Within PBEsol, the neutral point defect Ga_{As} (site 1 of 4) in Ga₆AlAs₇ [No. 5] (56-site supercell, all Δμ = 0 relative to the elemental phases) (remark: doubtful) is found to have a defect formation energy of 2.20 eV. Within MGGAC, V3Mo2 [R-3m] is found to have a density of states within about 0.4 eV of the Fermi level of 0.910 states/eV per atom. Sn substituting for Si in orthorhombic BeSiN2 [Pna21] (1 in 8) was studied in HSE06 (remark: doubtful: the cell isn't fully relaxed), where its substitution energy equals 4.70 eV. The (112̄0) surface of CdZn₃Se₃Te [No. 156] (film 6.2 angstroms in thickness) was studied in HSE06, where its ionization potential equals 6.14 eV. Within r²SCAN, the neutral point defect V_{Y} in YRh₇ [No. 225] (supercell of 32 atoms, under yttrium-rich conditions) is found to have a defect formation energy of 3.44 eV. Within LDA, Ca₂Ir₄ZnGa₃ [No. 115] is found to have a density of states within about 0.4 eV of the Fermi level of 0.408 states/eV per atom. The neutral point defect V_{In} in Zr₇In [No. 225] (simulation box of 32 atoms) was studied in LDA, where its density of states within about 0.4 eV of the Fermi level equals 1.462 states/eV per atom. Within SOGGA, the neutral point defect Cu_{Pt} (site 2 of 3) in Pt₅Cu₆Zn [No. 71] (simulation box of 36 atoms) (remark: doubtful: the average over energy may be far from the value at the Fermi level itself, and can even change the other way) is found to have a density of states within about 0.4 eV of the Fermi level of 0.606 states/eV per atom. Within r²SCAN, the (110) surface of Ti₂Pd₃ [No. 63] (film 13.3 angstroms in thickness) is found to have a mean distance to the nearest neighbour of 2.570 Å, a distance between the film's outermost nuclei of 12.39 Å and a shortest distance between two atoms of 2.486 Å. Within SCAN+rVV10, a neutral Ir vacancy (12-fold site) in YIr6Ge3Si [P-6m2] (33-atom cell) is found to have a density of states within about 0.4 eV of the Fermi level of 0.331 states/eV per atom. The point defect Ti_{Ta} in Ta₂Ir₂Au [No. 127] (with 8.33% titanium) was studied in r²SCAN+SOC, where its density of states within about 0.4 eV of the Fermi level equals 0.542 states/eV per atom. Within r²SCAN, Ni substituting for Fe (8-fold site) in Fe5Si3 [P63/mcm] (1 in 20) is found to have a lattice constant a of 6.700 Å, a lattice constant c of 4.671 Å, a mean distance from the doped site to its 8 nearest neighbours of 2.368 Å and a change in volume per atom of -0.171 %. Within HISS, the (101) surface of Ti₅AlSb₂ [No. 140] (film 9.2 angstroms in thickness) is found to have a work function of 3.83 eV. Within r²SCAN, HfTaIr₆ [No. 225] is found to have a density of 20.82 g/cm³, a mean distance to the nearest neighbour of 2.773 Å, a lattice constant a of 7.844 Å, a mean distance from Ta to its 12 nearest neighbours of 2.773 Å and a mean distance from Hf to its 12 nearest neighbours of 2.773 Å. Within r²SCAN, the neutral point defect V_{Cd} (site 1 of 2) in Mg₃Cd₃Zn₂O₈ [No. 38] (32-site supercell, all Δμ = 0 relative to the elemental phases) is found to have a defect formation energy of 3.82 eV. Ta₂Mo [No. 139] was studied in rMS-RPBEl (remark: doubtful: it includes the strain energy of another functional's geometry), where its energy of formation equals -0.15 eV per atom.